DFT results

DFT (PBEsol) gives the magnesium lead zinc sulfide MgPb<sub>2</sub>Zn<sub>2</sub>S<sub>5</sub> (space group R3m) a lowest zone-centre optic mode frequency (negative when imaginary) of 35.84 cm-1.
hybrid DFT (HSE06) gives Mg6Ir2Cu (space group P-3m1) a lowest zone-centre optic mode frequency (negative when imaginary) of 49.75 cm-1.
DFT (PBEsol) gives the yttrium gold zinc silicide Y<sub>2</sub>AuZnSi<sub>2</sub> (space group P-6m2) a lowest zone-centre optic mode frequency (negative when imaginary) of 71.17 cm-1.
DFT (r2SCAN) predicts that Ca<sub>2</sub>Ga<sub>4</sub>SO<sub>7</sub> (space group R3m) has a lowest zone-centre optic mode frequency (negative when imaginary) of 36.73 cm-1, a relative permittivity ε<sub>r</sub> (electronic contribution, averaged over directions) of 4.136, a directionally averaged long-wavelength refractive index of 2.034 and an extraordinary minus ordinary refractive index of 0.027.
PET-MAD-S 1.6 (machine-learned potential) gives KTlH<sub>2</sub>F<sub>4</sub> (space group I422) a lowest zone-centre optic mode frequency (negative when imaginary) of 57.77 cm-1.
DFT (PBEsol) gives Ba4PBiO (space group I4mm) a lowest zone-centre optic mode frequency (negative when imaginary) of 25.19 cm-1.
DFT (r2SCAN) predicts that MgHg<sub>3</sub>S<sub>2</sub>Se<sub>2</sub> (space group R3m) (keeping the MgCd<sub>3</sub>S<sub>2</sub>Se<sub>2</sub> lattice) has a lowest zone-centre optic mode frequency (negative when imaginary) of 16.64 cm-1.
PET-OMat-S (machine-learned potential) gives Sn<sub>4</sub>ZnPbS<sub>2</sub>Te<sub>4</sub> (space group Cm) a lowest zone-centre optic mode frequency (negative when imaginary) of 29.98 cm-1.